First-principles data

Ni(dmap)2 adsorbed on Ni/Si-terminated NiSi(111) precovered with 3.9 CH3 per nm², 1.54 nm² cell, dmap: 1-dimethylamino-2-propoxide by rev-vdW-DF2 (remark: a bond is so stretched that an adsorbate may be little more than its pieces) -> Bader charge on the adsorbate (net) -1.67 e, ΔΦ$_{ads}$ -0.87 eV, top harmonic vibrational frequency of the adsorbed species 3066 cm⁻¹
monoclinic hafnium oxide, lanthanum–lanthanum complex ($\mathrm{La_{Hf}}$–$\mathrm{La_{Hf}}$), charge -1, spin 1/2, about C1 symmetry, nucleus: Hf with 7 O at 2.05 to 2.24 Å, 2.15 Å from the atom with the most spin by DD-PBE0 on HSE06 geometries (remark: this charge is never the stable one) -> ∫(ρ↑ − ρ↓) dV over the atom's Voronoi cell -0.012 electrons
IGZO in P2/m, #10, technetium atom occupying a gallium lattice site, Ga and Zn ordered in rows, charge +1, spin 3/2, about Cs symmetry, nucleus: Tc with 5 O at 1.89 to 2.09 Å, part of the defect and with the most spin by DFT-HSE06 (remark: transition-metal guests' couplings missed their lab check; the orbital term is left out, and may be large) -> isotropic ⁹⁹Tc hyperfine coupling a -328 MHz, technetium-99 anisotropic hyperfine coupling b (A∥ = a + 2b) -14.9 MHz
platinum in Fm$\bar{3}$m, #225, Be replacing Pt at the peak of the γ-surface path for a 1/6[11$\bar{2}$] displacement on (111) by DFT-r2SCAN (remark: not checked against measurements) -> segregation energy at the site closest to the fault plane (negative = bound) 0.092 eV, E$_{seg}$ at the most stable site near the fault, negative for binding -0.037 eV, Δγ per 1% of sites (dilute random solution estimate) -2.7 mJ/m²
O migration along the Σ5 (310)[001] symmetric tilt grain boundary in fcc Ir by DFT-PBEsol (remark: the same calculation in r2SCAN missed its lab check) -> activation enthalpy of diffusion in the [001] direction, including any defect formation enthalpy 1.39 eV, activation enthalpy of diffusion in the [1$\bar{3}$0] direction, including any defect formation enthalpy 0.92 eV, activation energy difference relative to bulk diffusion, along the easiest direction -1.73 eV, lowest grain-boundary diffusion activation energy relative to bulk, including the segregation energy -3.40 eV
Ge-O bond-breaking reaction in wet etching of Ge silicate by aqueous HF (cluster model GeF$_{3}$-OSi(OH)$_{3}$), 3 added explicit waters, c(etchant) = 1 mol/L, along the associative path by ωB97M-V/SMD//B3LYP-D4 (remark: this method missed its lab check; the change with temperature is unreliable) -> ΔG‡(80 °C, largest rise from reactants or any earlier minimum) 42.9 kJ mol⁻¹, per-bond log10 TST rate (rate in s⁻¹) for 1 M etchant at T = 80 °C 6.5
bare TiO$_{2}$ anatase (101) surface, C atom (in CH3; bonded to 3 H, and to Ti of the surface; one of 2 alike) of the adsorbed product of the step AlMe2* → AlMe* + Me* (earlier: AlMe3 monomer dissociates at its bond to Me), adsorption density 0.86 nm⁻² by r²SCAN on r²SCAN+rVV10 geometries (remark: the product may have lower forms) -> C Bader charge (ground state) -0.47 e, atoms-in-molecules (AIM) charge on C with the core vacancy present and its charge counted -1.25 e, adsorbate's uptake of Bader electrons in response to core ionisation (overstates the charge transfer) 0.38, range of initial-state C 1s core-level shifts among like atoms (max − min) 0.10 eV
a-In–Ga–Zn–O with cation ratio In:Ga:Zn = 2:1:3, O atom (bonded to 1 In and 2 Zn; to 1 In and 3 Zn without the defect; 3.09 Å from the defect) at an O vacancy (charge +2; the missing O was bonded to 2 In and 2 Zn; nearest metals In at 2.3 Å, In at 2.6 Å, Zn at 2.7 Å, Zn at 3.0 Å and Zn at 3.1 Å) by HSE06 on r²SCAN geometries (remark: such values missed their lab check; a learned potential made the glass) -> ¹⁷O QCC (C_Q) 5.31 MHz
amorphous In-Ga-Zn oxide (In:Ga:Zn = 2:3:1), O atom (bonded to 1 In, 1 Ga and 1 Zn; 3.14 Å from the defect) at interstitial H (charge -1; as H on metal; nearest metals Ga at 1.5 Å, Ga at 2.4 Å, Ga at 2.8 Å, Ga at 3.1 Å and Ga at 3.3 Å) by DFT-r2SCAN (remark: not checked against measurements; a learned potential made the glass; usually not the lowest form at this charge; includes a lasting rearrangement of the glass; without the cell's charged background, about 0.2 eV higher per unit of positive charge; with the core hole its sign may differ) -> ΔE$_{B}$(O 1s, initial state) with respect to the pristine-film O average -0.22 eV, initial-state chemical shift of the O 1s XPS binding energy from the same atom's defect-free value -0.07 eV
antipolar o-Hf$_{0.5}$Zr$_{0.5}$O$_{2}$ (Pbca), ε$_{xx}$ = ε$_{yy}$ = -2% referred to the polar phase's (011) plane, this phase's own lowest-energy orientation, one SQS realization, Hf$_{16}$Zr$_{16}$O$_{64}$ by DFT-r2SCAN (remark: not checked against measurements) -> theoretical band gap 4.55 eV
polar Pca2_1 Hf$_{0.5}$Zr$_{0.5}$O$_{2}$(001) slab between two RuAl(110) electrodes held at the same potential, 8 cation planes thick, ordered alloy, CsCl-type RuAl strained to fit the film, abrupt single-domain model, polarization counted from cubic fluorite, with 1/2 O added for each outermost cation at its top interface, at the top electrode by r²SCAN+rVV10 (remark: this method missed its lab check; includes any change in the interface's bonding) -> switching-induced shift of the electron injection barrier (P away from minus toward the electrode) 0.02 eV, eff. screening length 0.001 angstrom
amorphous gallium zinc oxide with an atomic Ga:Zn ratio of 1:5, Zn atom (bonded to 4 O; 3.61 Å from the defect) (the higher in coupling of 2 such) at an O vacancy holding one H (charge -1; as H on metal; the missing O was bonded to 4 Zn; nearest metals Zn at 1.9 Å, Zn at 2.0 Å, Zn at 2.1 Å, Zn at 2.2 Å and Zn at 3.4 Å) by DFT-r2SCAN (remark: such values missed their lab check; a learned potential made the glass; it may ionize in a larger cell; metals trap two of the electrons, and in HSE06 such forms are almost never as stable as charge +1) -> C_Q(⁶⁷Zn) 25.7 MHz, EFG tensor asymmetry 0.85
Nb$_{2}$O$_{5}$ with an amorphous structure, reaction Nb-O + HBr → Nb-Br + H-O of one molecule with one Nb-O bond, attack on Nb bonded to 7 O, cleaving one typical 1.94 Å bond to O that bridges 2 Nb at 166° by r²SCAN+rVV10 (remark: a learned potential made the glass; the attacked bond doesn't fully break) -> zero-point energy correction to the transition-state energy relative to the free gas and the empty glass 0.05 eV
α-Al2O3 in R-3c, Ca on Al's site next to Ge on Al's site, charge +2, spin 1, about C1 symmetry, nucleus: Al with 6 O at 1.80 to 2.15 Å, 5.86 Å from the atom with the most spin by DD-PBE0 on HSE06 geometries -> ²⁷Al nuclear quadrupole coupling constant (NQCC) -7.06 MHz, ∫(ρ↑ − ρ↓) dV over the atom's Voronoi cell -0.008 electrons
Ni-site Mn at the commensurate NiAl(110)/TaN(0001) heterointerface, with TaN in the WC structure type and Ta-terminated, A = 1.51 nm² per solute, coincidence lattice of 13:20 surface meshes, azimuthal rotation 16.1°, TaN strained by 1.5% and -0.6% by DFT-PBEsol (remark: not checked against measurements; an idealized interface, with no sites tried inside the TaN) -> ΔE$_{seg}$ for the lowest-energy segregation site, bulk NiAl substitutional reference (negative = attractive) -0.53 eV
(CH₃)₂NNH₂(ads) → CH₃N(CH₂)NH₂(ads) + H(ads) on Mo(110) at a CO precoverage of 10.7 nm⁻², slab area 1.12 × 10⁻¹⁴ cm² per cell by harmonic transition-state theory on r²SCAN+rVV10//rev-vdW-DF2 (remark: the same calculation in rev-vdW-DF2 missed its lab check on clean surfaces' barriers; the barrier may be too high, as the path starts above the reactants' lowest state; any barrier to entering the layer is left out; may be too fast, as any rise to the separated fragments isn't counted; further bonds break past the saddle) -> log10 γ (reaction probability per gas-phase collision with the surface, no blocking by the layer, 300 °C) -2.8
bixbyite indium oxide, nitrogen–zinc complex ($\mathrm{N_{O}}$–$\mathrm{Zn_{In}}$), charge +3, C1 symmetry, atom: the defect's N, with 2 O and 1 Zn as neighbours by DFT-r2SCAN -> highest single-atom vibrational wavenumber with all other atoms frozen 901 cm⁻¹, single-atom vibrational frequency along the axis of intermediate stiffness with all other atoms frozen 761 cm⁻¹, lowest principal Einstein frequency of the atom with the rest of the lattice held fixed 315 cm⁻¹
rhodium in Fm$\bar{3}$m, #225, stretched along [111] with all other stress components relaxed to a constant 4 GPa hydrostatic pressure, stress and strain in excess of their hydrostatic values by DFT-r2SCAN (remark: run without spin, though a magnetic state lies lower at the highest stress; past the first instability in r2SCAN) -> length of the most stretched Rh–Rh bond at 25% tensile strain 3.111 angstrom, length of the most stretched Rh–Rh bond at 27.5% tensile strain 3.158 angstrom
polar Pca2₁ ZrO$_{2}$ containing Zn on 3.12% of cation sites together with compensating O-site vacancies on 1.56% of O sites, (001) film with ε$_{xx}$ = ε$_{yy}$ = -2% in the film plane, one Zr$_{31}$ZnO$_{63}$ SQS supercell, homogeneous reversal via space group Pbcm, O atoms traversing the cation planes by HSE06 on r²SCAN+rVV10 geometries (remark: not checked against measurements) -> switching barrier E$_{b}$ 140.5 meV per formula unit
α-quartz silica, interstitial boron atom, total spin moment of 1 μB in the +2 charge state and 0 μB in the +1 charge state, with a metastable structure in the +2 charge state by DFT-r2SCAN (remark: one charge is never the lowest (negative U)) -> ΔQ in the one-dimensional configuration coordinate diagram (+2/+1) 3.66 amu^½ Å, maximum atomic displacement between charge states +2 and +1 0.32 angstrom
N on O's site near the interface of amorphous SiO2 on amorphous InGaZnO4 (model 2), 3.5 Å into the amorphous InGaZnO4 from interface 2 by HISS (remark: one site in one model; a metastable level in HSE06; includes a wider rearrangement of the stack; an unsure charge correction; its depth differs with its charge; the same calculation in HSE06 missed its lab check) -> (+5/+4) charge transition level above the VBM of amorphous InGaZnO$_{4}$ 1.59 eV, (+4/+3) charge transition level above the VBM of amorphous InGaZnO$_{4}$ 1.14 eV
amorphous gallium zinc oxide with an atomic Ga:Zn ratio of 2:1, O atom (bonded to 2 Ga and 1 Zn; 3.14 Å from the defect) at interstitial H (charge -1; as a hydroxyl; nearest metals Ga at 2.4 Å, Ga at 2.6 Å, Ga at 2.9 Å, Zn at 3.0 Å and Ga at 3.1 Å) by DFT-r2SCAN (remark: not checked against measurements; a learned potential made the glass; metals trap two of the electrons; without the cell's charged background, about 0.2 eV higher per unit of positive charge; with the core hole its sign may differ) -> ΔE$_{B}$(O 1s, initial state) with respect to the pristine-film O average -0.27 eV, initial-state chemical shift of the O 1s XPS binding energy from the same atom's defect-free value 0.07 eV
the third intermediate in the aqueous cleavage of the Si-O bond of Si(OSiH3)F2-OSiH3 (a cluster model of SiO2) by HF2⁻, 4 further explicit waters, etchant at 1 mol/L, associative path; at this point: adduct by B3LYP-D4/C-PCM -> length of the Si–O bond to the leaving group 1.905 angstrom
antipolar Pbca phase of Hf$_{0.5}$Zr$_{0.5}$O$_{2}$ with 6.25% Sn substitution on the cation sublattice, ε$_{xx}$ = ε$_{yy}$ = +2% referred to the polar phase's (001) plane, this phase's own lowest-energy orientation, one SQS realization, Hf$_{15}$Zr$_{15}$Sn$_{2}$O$_{64}$ by r²SCAN+rVV10 -> ECN of Sn 6.8, average first-shell bond length of Sn 2.147 angstrom, ECN of Hf 6.8, average first-shell bond length of Hf 2.150 angstrom, ECN of Zr 6.8, average first-shell bond length of Zr 2.162 angstrom
atomic O adsorbed on Ru/Si-terminated CsCl-type RuSi(110) precovered with 12.3 O per nm², 0.97 nm² cell by rev-vdW-DF2 (remark: the surface itself rearranges; the layer rearranges into a higher form than its reference, and a lower one may exist; the layer has a lower arrangement that the search missed; the search may have missed a lower arrangement of the layer; may include a further rebuilding of the surface) -> Bader charge on the adsorbate (net) -1.26 e, ΔΦ$_{ads}$ -0.43 eV, top harmonic vibrational frequency of the adsorbed species 711 cm⁻¹
V_O near the a-Al$_{2}$O$_{3}$/1L-MoS$_{2}$ interface, 2.6 Å into the amorphous Al2O3 from interface 2, total charge +1, reaction: H in the O vacancy → the vacancy + H on a nearby anion by r²SCAN+rVV10 + harmonic transition-state theory (remark: one path at one site in one model; only H's modes are counted; no tunnelling; not checked against measurements) -> forward H/D kinetic isotope effect at 125 °C 2.1, forward H/D kinetic isotope effect at 400 °C 1.7, deuterium kinetic isotope effect (k$_{H}$/k$_{D}$) for the backward reaction at 125 °C 4.6, deuterium kinetic isotope effect (k$_{H}$/k$_{D}$) for the backward reaction at 400 °C 2.6
a-In–Ga–Zn–O with cation ratio In:Ga:Zn = 1:4:1, O atom (neighbours Ga at 1.80 Å (which has 4 O), Ga at 1.85 Å (4 O), Ga at 1.93 Å (5 O)), undefected host, quenched structure no. 7 by DFT-r2SCAN (remark: not checked against measurements; a learned potential made the glass) -> ΔE$_{B}$(O 1s, initial state) with respect to the pristine-film O average 0.52 eV
Si$_{2}$Cl$_{6}$ on Si-terminated CoSi$_{2}$(111) with 0.7 iPr-DAD nm⁻² preadsorbed, 1.49 nm² cell, iPr-dad: 1,4-diisopropyl-1,4-diazabutadiene by r²SCAN+rVV10//rev-vdW-DF2 (remark: the same calculation in rev-vdW-DF2 missed its lab check on clean surfaces; the clean surface's cell may differ in width) -> change in adsorption energy relative to the clean surface (positive = weaker binding) -0.19 eV
ScAl in Pm-3m, K on Sc's site by optB86b-vdW on r²SCAN geometries (remark: not checked against measurements; may not be converged with the cell's size) -> dissolution energy of K with elemental bulk K and Sc as reference states 2.82 eV
zinc-blende gallium antimonide, cadmium atom occupying a gallium lattice site by DFT-HSE06 (remark: not checked against measurements) -> highest stable charge state 0.00 e, lower end of the stable charge-state range -1 e
amorphous indium zinc oxide with an atomic In:Zn ratio of 2:1, O atom (neighbours In at 2.09 Å (which has 5 O), In at 2.10 Å (5 O), Zn at 2.11 Å (5 O), In at 2.20 Å (5 O)), melt-quench model no. 3, without defects, 1 eV smearing, energy calibration from the experimental ZnO peak position by r²SCAN with a full core hole (remark: such values missed their lab check; a learned potential made the glass) -> oxygen K-edge XAS onset (0.25 Mb cross-section threshold) 531.62 eV, center of mass of the O K-edge XAS spectrum between 528 and 548 eV 538.22 eV, O K-edge XANES peak energy (peak 1 of 3) 533.8 eV, O K-edge absorption peak energy (2nd of 3 peaks) 536.4 eV, energy of the 3rd of 3 absorption maxima at the oxygen K edge 541.7 eV
Si(100)-(2×1), with one NH2 and one H on each dimer, and every NH2 on the same side of the row, band of the Si-N stretch of NH2 bonded to Si (4 modes per cell), 1.2 nm² cell by rev-vdW-DF2 (remark: not checked against measurements) -> IR intensity per cell with the field normal to the surface 37 km/mol